Crystal & Space group & System & Theory & Result & expt. \\
\hline
wurtzite GaAs & P63mc & - & HSE06 hybrid DFT & calculated energy band gap 1.28 eV & GaAs (phase not stated): band gap = 1.42 eV (298 K, direct, intrinsic) \\
K2NiF6 & Fm-3m & - & TPSS & mean atomic volume 15.6 Å³ per atom & - \\
ordered Sn$_{0.25}$Si$_{0.25}$Ge$_{0.5}$ & No. 156 & ε$_{biax}$ = +3% in the (0001) plane & HSE06 hybrid DFT & mean density of states in a window of roughly ±0.2 eV centred on E$_F$ 0.026 states/eV per atom & - \\
ordered HfTa$_{0.5}$Nb$_{0.5}$Ge & No. 71 & - & OFR2 & mean density of states in a window of roughly ±0.4 eV centred on E$_F$ 0.480 states/eV per atom & - \\
Lu$_2$ScInO & No. 123 & - & r²SCAN+rVV10 & mean atomic volume 18.9 Å³ per atom & - \\
SrIn$_2$P$_2$ & No. 166 & - & PBEsol+D3(BJ) & calculated energy band gap 0.41 eV & - \\
MoP & P-6m2 & +2% biaxial strain in the (11-20) plane, other dimensions held & HSE06 hybrid DFT & mean density of states in a window of roughly ±0.2 eV centred on E$_F$ 0.301 states/eV per atom; average electron speed at the Fermi level 7.622 10⁵ m/s; strain-induced change in total energy 21.67 meV atom⁻¹; average in-plane normal stress (+ tensile, − compressive) 11.77 GPa & - \\
ordered Hf$_{0.5}$Ti$_{0.5}$SeTe & No. 164 & - & DFT-LDA & mean atomic volume 23.4 Å³ per atom & - \\
Cs$_2$CoCl$_6$ & No. 225 & - & DFT (PBEsol) & mean atomic volume 28.2 Å³ per atom & - \\
Ag$_2$HgSnS$_2$TeSe & No. 1 & - & HSE06 hybrid DFT & calculated minimum direct band gap 0.591 eV & - \\
MgBeZn$_2$Te$_4$ & No. 160 & - & DFT (PBEsol) & calculated minimum direct band gap 1.631 eV & - \\
Ti$_6$Mn$_3$TlCd$_2$ & No. 65 & - & PET-OMat-S (machine-learned potential) & bulk modulus K 110 GPa & - \\